Computed values

According to LDA, tetragonal Hf0.5Zr0.5O2 in P42/nmc with Sn at 6.25% of the cation sites and uncompensated O vacancies at 1.56% of the O sites (stress-free, Hf15Zr15Sn2O63 SQS supercell, one configuration) (remark: the same calculation in r2SCAN+rVV10 missed its lab check) has an average low-frequency dielectric constant at constant strain of 48.1, a smallest eigenvalue of the static ε_r tensor at zero strain change of 20.3, an intermediate principal static dielectric constant at constant strain of 57.9 and a largest principal low-frequency dielectric constant, clamped (fixed strain) of 66.2.
According to ωB97X-D3(BJ), gaseous SnMe3(OH) (name: hydroxotrimethyltin) has a Hirshfeld charge on Sn of 0.59 e, a minimum Hirshfeld partial charge on any one CH3 ligand of -0.11 e, a most positive Hirshfeld partial charge among the CH3 ligands of -0.10 e and an OH group charge (Hirshfeld) of -0.27 e.
At the B2GP-PLYP-D3(BJ)//ωB97X-D3(BJ) level, the gas-phase dissociative ionization e⁻ + TaCl3(NEtMe) → TaCl2(NEtMe)⁺ + Cl + 2 e⁻ (remark: not checked against measurements) shows a minimum energy thermochemically required for the reaction at 0 K of 11.02 eV.
At the r²SCAN level, N on O's site in amorphous In-Ga-Zn oxide (In:Ga:Zn = 4:2:3) (charge 0, with N bonded to In at 2.10 Å, In at 2.14 Å, In at 2.16 Å) (remark: a learned potential made the glass) shows a Bader charge on that N atom of -1.11 e.
According to r²SCAN, an In atom (bonded to 5 O at 2.04 to 2.23 Å) in amorphous In-Ga-Zn oxide (In:Ga:Zn = 3:1:2) (defect-free, quenched sample 7) (remark: such values missed their lab check, which had only other elements; a learned potential made the glass) has a ¹¹⁵In C_Q of 249 MHz and a quadrupolar asymmetry of 0.55.
At the B3LYP-D4/C-PCM level, the aqueous reaction in which ethaneperoxoic acid oxidizes GeH3-H at its Ge–H bond (one-step oxidation, [etchant] = 1 M, 3 extra explicit H2O) (remark: this method missed its lab check; B3LYP-D4 and ωB97M-V disagree, so the saddle may be misplaced; ωB97M-V's barriers for Ge and SiGe are far above those from measured etch rates) shows a free-energy increase ΔG at 25 °C between the two states identified by ωB97M-V as setting the barrier of 93.8 kJ mol⁻¹.
According to PBEsol + Landauer transport, S at the Σ11 (113)[1-10] symmetric tilt grain boundary in fcc Rh (interstitial, 1.19 solute atoms per nm²) (remark: the same calculation in r2SCAN missed its lab check on pure metals' clean boundaries; may not be converged) has a segregation-induced change in GB specific resistance of 0.038 fΩ m², a RA of 0.239 fΩ m², a mean electron reflectivity of 36.0 % and a Landauer–Büttiker conductance per unit area of 1.503 ×10¹⁵ S/m².
At the rev-vdW-DF2//r2SCAN+rVV10 level, the removal of one surface atom as SCl2(g) on monolayer MoS2 with 2.9 Cl per nm² adsorbed (lateral cell area of 1.40 nm²) (remark: not checked against measurements; a rebuilt layer, which a real surface needn't reach; an upper bound; this coverage is unstable against its neighbours, or a lower structure was missed) shows a lowest removal energy found among the sites, with any ligands supplied by the surface of 3.27 eV.
According to PBEsol ΔSCF on HSE06 geometries, an Al atom (bonded to 4 O at 1.73 to 1.80 Å; 2.4 Å from the defect's centre; 0.9 Å into the amorphous Al2O3 from the interface) at interstitial H (charge +1; 0.4 Å into the amorphous Al2O3 from the interface) in a stack of non-crystalline Al2O3 layer over a non-crystalline SiO2 underlayer (remark: atoms' shifts narrowly missed their lab check; one small model of the interface; the frozen core made Al's shifts 12% off in test molecules) has a ΔBE (Al 2p, same atom, with defect minus without) of 1.41 eV, a contribution of initial-state effects to the aluminum 2p XPS shift compared with the same atom without the defect of 1.39 eV and a final-state relaxation contribution to the Al 2p BE shift vs. the same atom with no defect of 0.02 eV.
At the ωB97X-D3(BJ) level, the reactant complex of the gas-phase reaction Hf(CH3)2Cp2 + SiF(OH)(OSiH3)2 → Hf(OSiF(OSiH3)2)(CH3)Cp2 + CH4 (singlet; second reactant: a molecular model of a silanol beside a fluoride; surface modeled: silica) shows a Hf-C internuclear distance for the bond broken in going from reactants to products of 2.28 Å, a Hf-C Mayer bond order (bond broken by the reaction) of 0.99, a H-O internuclear distance for the bond broken in going from reactants to products of 0.97 Å, a H-O Mayer bond order (bond broken by the reaction) of 0.86, a r(Hf–O) for the bond made in the reaction of 3.93 Å and a Mayer bond order of the new Hf–O bond made by the reaction of 0.03.
At the LC-ωPBE-D3(BJ)/SMD//B3LYP-D4 with no outer waters level, the aqueous conversion of [Ni(NH3)4(H2O)2]²⁺ (octahedral, triplet) to [Ni(NH3)4]²⁺ (square planar, singlet) (balanced by liquid water) (remark: not checked against measurements) shows a ΔG° at 25 °C of 19.1 kJ mol⁻¹.
At the B2GP-PLYP-D3(BJ)//ωB97X-D3(BJ) level, the gas-phase ion-pair formation e⁻ + IrMeCl → IrCl⁻ + CH3⁺ + e⁻ (remark: not checked against measurements; a ground state's spin is unsure) shows a minimum energy thermochemically required for the reaction at 0 K of 10.58 eV.
At the r2SCAN+SOC + Boltzmann transport with a constant mean free path level, B19 WIr [Pmma] (r2SCAN structure, axes b < a < c) (remark: not checked against measurements) shows a transverse Lorentz-force magnetoresistance Δρ/ρ (mean over three axes, B × MFP = 100 T nm) of 0.92 %, a transverse Lorentz-force magnetoresistance Δρ/ρ (mean over three axes, B × MFP = 1000 T nm) of 25 %, a longitudinal orbital MR (three-axis average, field × mean free path = 100 T nm) of 0.15 % and a longitudinal orbital MR (three-axis average, field × mean free path = 1000 T nm) of 4.0 %.
At the scalar-relativistic CCSD(T) level, a single gas-phase pair of neutral Ca and W atoms (b = 0 trajectory on the lowest electronic state found, as a function of relative translational energy) (remark: not checked against measurements) shows a minimum approach distance at an energy of 300 eV of 0.842 Å and a minimum approach distance at an energy of 1000 eV of 0.612 Å.
According to r2SCAN on r2SCAN+rVV10 geometries, an N atom (bonded to 2 C and Si, and to Al of the surface) of intact adsorbed SiH2(NMe2)2 on bare NiAl(110) surface (1.08 nm⁻² coverage) has a Bader atomic charge q(N) in the electronic ground state of -1.62 e, a Q_Bader of N (final state, incl. core-hole charge) of -1.38 e and a core-hole-induced increase in the adsorbate's Bader electron count (overestimates CT) of 0.59.
At the r²SCAN level, Y-substituted wurtzite Al0.75Sc0.25N (2.08% cation-site substitution) (stress-free, Al35Sc12YN48 SQS supercell, one configuration) (remark: not checked against measurements) shows an a-axis lattice parameter of 3.236 Å and a lattice constant c of 5.030 Å.
At the transition-state theory on optB88-vdW//r2SCAN+rVV10 level, the reaction O-H* + Hf(NMe2)4 → O-Hf(NMe2)3* + HNMe2 (Hf(NMe2)4 = tetrakis(dimethylamido)hafnium) at a full inhibitor layer of acetylacetone (enol) (bound by Hacac + OH* → C5H7O2* + H2O; 2.8 per nm²) on wurtzite CoO(0001) with 5.7 bridging OH per nm² (a model of cobalt's native oxide) (1.40 nm² cell, gas at 10 Pa) (remark: not checked against measurements; from a constrained structure, not a true saddle; the true top may be higher; this method nearly closes the oxide's gap; with estimated vibrations) shows an Arrhenius activation energy for reaction from the adsorbed state (250 °C) of 1.49 eV, a log10[k(250 °C)/s⁻¹] for the adsorbed precursor state reacting of -4.4, a log10 of the rate constant of the reverse reaction in s⁻¹ at 250 °C of 6.7 and a log10 of the reactive uptake coefficient at 250 °C of -15.6.
According to HSE, vacant O site near the boundary between non-crystalline HfO2 and non-crystalline SiO2 (within a-SiO2, 3.1 Å beyond interface 1, first shell of 2 Si) (remark: one site in one model; a metastable level; this method missed its lab check; includes rebonding) has an ε_vert(+1→+2) − E_VBM(a-HfO2) of 0.90 eV, a reorganisation energy released in charge state +2 after vertical charge transition from +1 of 2.31 eV and a ΔQ (+2/+1) of 15.7 amu^½ Å.
At the RPBE//rev-vdW-DF2 level, the reaction SiCl2F2* → SiClF2* + Cl* on Si-terminated TaSi2(10-12) (remark: the reactant is unbound in this method, so this means little) shows an E_a from the adsorbed reactant of 0.93 eV.
At the r²SCAN level, CaCo2Si2 [I4/mmm] (remark: not checked against measurements) shows a Sharvin conductance per unit area through the (001) plane of 0.542 ×10¹⁵ S/m², a Sharvin conductance per unit area through the (100) plane of 0.424 ×10¹⁵ S/m², a Sharvin conductance per unit area through the (110) plane of 0.415 ×10¹⁵ S/m², a Sharvin conductance per unit area through the (101) plane of 0.448 ×10¹⁵ S/m², a Sharvin conductance per unit area through the (111) plane of 0.424 ×10¹⁵ S/m² and an orientation-averaged ballistic conductance per unit area of 0.461 ×10¹⁵ S/m².
At the r2SCAN+rVV10 level, the band of the umbrella of CH3 bonded to Si (one mode per cell) at the reacting site after the step SiH3CH3(g) → SiH2CH3* + H* (at two bonded surface atoms (bare Si and bare Si)) on otherwise H-covered Si(110) (1.3 nm² cell) (remark: the product may have lower forms) shows a harmonic frequency of 1262 cm^-1 and a harmonic wavenumber ν̃ of the deuterated analogue (D instead of H) of 991 cm^-1.
According to HSE06 on r2SCAN geometries, a Zn atom (bonded to 4 O; 3.46 Å from the defect) at interstitial H (charge -1; as a hydroxyl; nearest metals Ga at 2.5 Å, Zn at 2.6 Å, Zn at 2.6 Å, In at 2.6 Å and Zn at 2.7 Å) in amorphous In-Ga-Zn-O (In:Ga:Zn = 1:1:4) (remark: such values missed their lab check; a learned potential made the glass; it may ionize in a larger cell; metals trap two of the electrons, and in HSE06 such forms are almost never as stable as charge +1; the sign means little, as η is near 1) has a QCC C_Q for Zn-67 of -18.3 MHz.
At the r²SCAN level, A15 Mo3Os (after r2SCAN structural relaxation) shows a Sharvin conductance per unit area through the (001) plane of 0.879 ×10¹⁵ S/m², a Sharvin conductance per unit area through the (110) plane of 0.923 ×10¹⁵ S/m² and a Sharvin conductance per unit area through the (111) plane of 0.944 ×10¹⁵ S/m².
According to B2GP-PLYP-D3(BJ)//ωB97X-D3(BJ), gaseous W(NtBu) (name: (tert-butylimido)tungsten) (remark: not checked against measurements; spin-contaminated) has a vertical IP of 6.65 eV, a first adiabatic ionization energy of 6.61 eV, a vertical first electron affinity of 0.42 eV, an adiabatic electron affinity of 0.45 eV and an E(neutral) − E(anion) at the anion's equilibrium geometry of 0.77 eV.